* Ba<sub>4</sub>AgTe<sub>3</sub> [Pmmm]: r2SCAN+rVV10 DOS(E<sub>F</sub>) (with SOC) 0.71 per eV per atom